Task: estimate the HSE06 result for Ba₃ZrTi₂O₉ in P4mm (under 20 GPa pressure).
Answer: calculated direct band gap 3.450 eV

Q: What does LDA give for Y₂Se₂Te in I4̄m2?
A: The E_f is -1.49 eV per atom.

Task: estimate the PBE result for YOs₄Sb₁₂ in Im3̄.
Answer: mass per unit volume 9.187 g/cm3, mean NN distance 2.698 angstrom, a 9.418 angstrom and mean Y-site bond distance (CN = 12) 3.502 angstrom

Task: estimate the PBEsol result for PdIn₃ in Pm3̄m.
Answer: E_f -0.10 eV per atom

Q: What does PET-MAD-S 1.6 (machine-learned potential) give for TiTa2AlC2 in P3m1 (+2.25% shear strain between [11-20] and [0001])?
A: The strain-induced change in total energy is 2.989 meV/atom and the τ is 3.255 GPa.

Q: What does r2SCAN give for K₂SnBr₆ in P2₁/c?
A: The atomic volume is 33.7 Å³/atom.

Q: What does PBE+D3(BJ) give for HgZnGaSb₂ in P2/m?
A: The D(E) averaged from about 0.2 eV below to about 0.2 eV above EF is 0.422 states/eV per atom.

Task: estimate the SevenNet-0 (machine-learned potential) result for Cs₃PBr₆ in Fm3̄m.
Answer: elastic stiffness c11 27.96 GPa, elastic stiffness c12 5.78 GPa and elastic stiffness c44 -3.26 GPa